Simulation summary

1. LiLuNiSn [F-43m], -2% biaxial strain in the (001) plane: DFT-r2SCAN (remark: without LO-TO splitting) highest zone-center phonon 398 cm⁻¹
2. Pt2Se3Te [P3m1], +2% uniaxial strain along [1-100], other dimensions held: r²SCAN+D3(BJ) (remark: without LO-TO splitting) highest zone-center phonon 219 cm⁻¹
3. rhombohedral MgSrNH [R3m]: DFT-PBEsol (remark: without LO-TO splitting) highest zone-center phonon 764 cm⁻¹
4. rhombohedral ordered In1.5Al0.5NAs [R3m]: DFT-r2SCAN (remark: without LO-TO splitting) highest zone-center phonon 542 cm⁻¹
5. cubic GaRhRuSc [F-43m]: DFT-PBEsol (remark: without LO-TO splitting) highest zone-center phonon 247 cm⁻¹
6. tetragonal Sn2La4Ca2AsN [I4/mmm]: DFT-PBEsol (remark: without LO-TO splitting) highest zone-center phonon 368 cm⁻¹
7. rhombohedral SnZnPb3Te5 [R3m], cell parameters taken from Pb3CdSnTe5: DFT-PBEsol (remark: without LO-TO splitting) highest zone-center phonon 127 cm⁻¹
8. Co2Fe [C2/c]: MEAM (force field) (remark: without LO-TO splitting) highest zone-center phonon 302 cm⁻¹
9. trigonal ordered Ba0.5Ca0.5AgZn [P-3m1]: DFT-PBEsol (remark: without LO-TO splitting) highest zone-center phonon 188 cm⁻¹
10. rhombohedral ordered Cd0.8Hg0.2S0.8Se0.2 [R3m]: DFT-r2SCAN (remark: without LO-TO splitting) highest zone-center phonon 292 cm⁻¹
11. orthorhombic ordered NbAs0.125P0.875 [Cmm2]: DFT-r2SCAN (remark: without LO-TO splitting) highest zone-center phonon 392 cm⁻¹
12. rhombohedral Ga5N2P2As [R3m]: PET-OMat-S (machine-learned potential) (remark: without LO-TO splitting) highest zone-center phonon 575 cm⁻¹